Simulation summary

crystal  symmetry  system  method  remark  result
F⁻ production by DEA to gas-phase AlFCl with AlCl as the neutral fragment  -  -  ωB97M-V//ωB97X-D3(BJ)  not checked against measurements  thermochemical threshold energy at 0 K 1.09 eV
polar orthorhombic (Pca21) ZrO2 with uncompensated vacancies on 1.56% of the O sites  -  (111) film at +2% biaxial strain, Zr32O63 cell  r2SCAN+rVV10  not checked against measurements  mean static permittivity (at fixed strain) 27.7; static permittivity normal to the film (at fixed strain) 26.5; mean optical permittivity 5.27; static permittivity along the long axis a (at fixed strain) 22.5; static permittivity along b (at fixed strain) 29.7; static permittivity along the polar axis c (at fixed strain) 30.9
BN  F-43m  in tension along [100], other stresses relaxed  RPBE  past the first instability in r2SCAN  true tensile stress (at 42.5% tensile strain) 172.3 GPa; true tensile stress (at 45% tensile strain) 171.7 GPa; true tensile stress (at 47.5% tensile strain) 170.0 GPa; true tensile stress (at 50% tensile strain) 166.9 GPa
HF_ads → F_ads + H_ads on the (111) surface of iridium  -  -  harmonic transition-state theory on RPBE//rev-vdW-DF2  -  log10 of the forward rate constant in s⁻¹ (200 °C) 4.2; log10 of the forward rate constant in s⁻¹ (300 °C) 5.4; log10 of the forward rate constant in s⁻¹ (400 °C) 6.2; log10 of the backward rate constant in s⁻¹ (300 °C, per site at unit coverages) 7.9; log10 of the reaction probability per collision from the gas (300 °C) -7.9
gaseous GeCl3(OEt)  -  name: trichloro(ethoxy)germane  ωB97M-V without VV10//ωB97X-D3(BJ)  not checked against measurements  mean static electronic polarizability 14.8 Å³
H-covered Ge(001)-2×1, with its top layer of Si  -  band of the rock of SiH2 bonded to two Ge (2 modes per cell) at the reacting site before the step H* + H* → H2(g) (with both atoms from the first of two neighbouring top atoms that aren't dimerised (SiH-H and SiH-H); each site atom also has an outer H), 2.6 nm² cell  rev-vdW-DF2  not checked against measurements  infrared intensity (per cell, field normal to the surface) 0.0 km/mol
HfSi  Pnma  missing silicon atom  r2SCAN + dilute-defect thermodynamics  not checked against measurements  effective formation energy at low temperature (stoichiometric crystal) 2.21 eV
gaseous Ge(tBu)4  -  -  PBE0-D3(BJ)  -  Ge-C distance (centre to ligand) 2.036 Å; intrinsic atomic orbital charge on the central Ge 0.79 e; Bader charge on the central Ge 1.42 e
gas-phase reaction CH3CH2OH + SiH(OSiH3)3 → H2 + Si(OSiH3)3(OCH2CH3)  -  second reactant: a molecular model of a hydride; surface modeled: silica  ωB97X-D3(BJ)  -  reaction entropy at 298 K and 1 bar -48.7 J/(mol K); zero-point contribution to the reaction enthalpy -18.8 kJ/mol
Hf on S's site in free-standing monolayer 2H-MoS2  -  -  DFT-HSE06  -  most stable charge with Fermi level in mid gap 0.00 e; highest stable charge 1 e; lowest stable charge 0.00 e
free pair of neutral aluminum and argon atoms  -  lowest electronic state found, positive if the Ar end is positive  scalar-relativistic r2SCAN  -  dipole moment (1.5 Å apart) 5.30 D; dipole moment (1.6 Å apart) 5.14 D; dipole moment (1.8 Å apart) 4.63 D; dipole moment (2 Å apart) 3.93 D; dipole moment (2.2 Å apart) 3.16 D; dipole moment (2.4 Å apart) 2.43 D
cubic AlP  -  zinc atom occupying an aluminum lattice site, charge -1, no free-carrier scattering, 1e20 defects/cm³  PBEsol (partly with r2SCAN force constants) + T-matrix and Boltzmann transport  the same calculation in r2SCAN missed its lab check on dopants that give free carriers; the defect's scattering is probably a little low  mean phonon-defect scattering rate from the force-constant change alone (1 THz) 0.0067 ns⁻¹; mean phonon-defect scattering rate from the force-constant change alone (1.5 THz) 0.037 ns⁻¹; mean phonon-defect scattering rate from the force-constant change alone (2 THz) 0.16 ns⁻¹; mean phonon-defect scattering rate from the force-constant change alone (3 THz) 4.4 ns⁻¹; mean phonon-defect scattering rate from the force-constant change alone (4 THz) 23 ns⁻¹; mean phonon-defect scattering rate from the force-constant change alone (6 THz) 24 ns⁻¹